DFT results

Compound & Space group & Case & Theory & Result \\
\hline
GeAsS & Pnna, orthorhombic & evaluated at temperature T = 300 K & r2SCAN+rVV10 & κ-weighted median phonon group velocity for transport along the least conductive direction 1.3 km/s; median lifetime of heat-carrying phonons along the direction of lowest thermal conductivity 65 ps \\
BaIn$_2$O$_4$ & Pnma, orthorhombic & evaluated at temperature T = 300 K & r²SCAN & κ-weighted median phonon group velocity for transport along the least conductive direction 2.1 km/s; median lifetime of heat-carrying phonons along the direction of lowest thermal conductivity 17 ps \\
AcBrClF & R3m & at 600 K & r2SCAN+rVV10 & κ-weighted median phonon group velocity for transport along the least conductive direction 0.95 km/s; median lifetime of heat-carrying phonons along the direction of lowest thermal conductivity 9.5 ps \\
CaAs$_2$O$_6$ & P6$_3$/mcm, hexagonal & evaluated at temperature T = 600 K & r²SCAN & median group velocity v$_g$ of the heat carriers in the direction of maximum thermal conductivity 3.3 km/s; median τ of heat-carrying phonons along the κ$_{max}$ direction 5.2 ps \\
LaMg$_2$ZnP$_3$ & P6$_3$/mmc, hexagonal & evaluated at temperature T = 300 K & r²SCAN & median group velocity v$_g$ of the heat carriers in the direction of maximum thermal conductivity 2.1 km/s; median τ of heat-carrying phonons along the κ$_{max}$ direction 12 ps \\
MnGe$_2$F$_6$ & P2$_1$/c, monoclinic & evaluated at temperature T = 300 K & r2SCAN+U & κ-weighted median phonon group velocity for transport along the least conductive direction 1.1 km/s; median lifetime of heat-carrying phonons along the direction of lowest thermal conductivity 4.0 ps \\
SnSeS & P6$_3$mc, hexagonal & evaluated at temperature T = 600 K & r2SCAN+rVV10 & median group velocity v$_g$ of the heat carriers in the direction of maximum thermal conductivity 2.2 km/s; median τ of heat-carrying phonons along the κ$_{max}$ direction 5.5 ps \\
BaAgAuGeS$_4$ & C2, monoclinic & evaluated at temperature T = 300 K & r2SCAN+rVV10 & κ-weighted median phonon group velocity for transport along the least conductive direction 0.93 km/s; median lifetime of heat-carrying phonons along the direction of lowest thermal conductivity 10 ps \\